Simulation summary

When triclinic SnPbGe2Si2 (P-1) is calculated with HSE, the formation energy referenced to the C2/m phases of SnGeSi and PbGeSi is 4.689 meV atom⁻¹. When triclinic SnPb3Ge4Si4 (P1) is calculated with HSE, the formation energy referenced to the C2/m phases of SnGeSi and PbGeSi is 3.711 meV atom⁻¹. When triclinic Sn3PbGe4Si4 (P1) is calculated with HSE, the formation energy referenced to the C2/m phases of SnGeSi and PbGeSi is 3.149 meV atom⁻¹.